Computed values

DD-PBE0 on HSE06 geometries run on ordered Hf0.5Zr0.5O2 [Pc, monoclinic], rhodium replacing hafnium (Rh_Hf), polar orthorhombic phase, Hf and Zr in alternate (001) planes, charge -2, spin 1/2, about C1 symmetry, nucleus: Hf with 7 O at 2.07 to 2.24 Å, 3.55 Å from the atom with the most spin (remark: hardly checked against measurements for such a metal; the isotropic part lacks core polarization) finished: ¹⁷⁷Hf Fermi contact hyperfine interaction = -1.12 MHz, ¹⁷⁷Hf anisotropic hyperfine parameter b (A∥ = a + 2b) = 0.21 MHz
DD-PBE0 on HSE06 geometries run on monoclinic HfO2, iridium in an interstitial position (Ir_i), charge +2, spin 1/2, about Ci symmetry, nucleus: Hf with 7 O at 2.02 to 2.29 Å, 4.73 Å from the atom with the most spin, mean of 2 alike (remark: hardly checked against measurements for such a metal; the isotropic part lacks core polarization) finished: ¹⁷⁷Hf Fermi contact hyperfine interaction = 8.80 MHz, ¹⁷⁷Hf anisotropic hyperfine parameter b (A∥ = a + 2b) = 1.44 MHz
r2SCAN on HSE06 geometries run on HfSiO4 [I41/amd, tetragonal], titanium-vacancy pair (Ti_Hf–V_Si), charge -3, spin 1/2, about Cs symmetry, nucleus: Hf with 8 O at 1.92 to 2.36 Å, 4.5 Å from the atom with the most spin (remark: the isotropic part lacks core polarization) finished: ¹⁷⁷Hf Fermi contact hyperfine interaction = 7.33 MHz, ¹⁷⁷Hf anisotropic hyperfine parameter b (A∥ = a + 2b) = 0.80 MHz
hybrid DFT (HSE06) run on wurtzite AlN [P63mc], Hf on Al's site next to Hf on Al's site, charge -1, spin 1/2, about Cs symmetry, nucleus: Hf with 5 N at 2.04 to 2.93 Å, part of the defect and with the most spin, mean of 2 alike (remark: hardly checked against measurements for such a metal; the orbital term is left out, and may be large; the isotropic part lacks core polarization) finished: ¹⁷⁷Hf Fermi contact hyperfine interaction = 1.49 MHz, ¹⁷⁷Hf anisotropic hyperfine parameter b (A∥ = a + 2b) = -6.74 MHz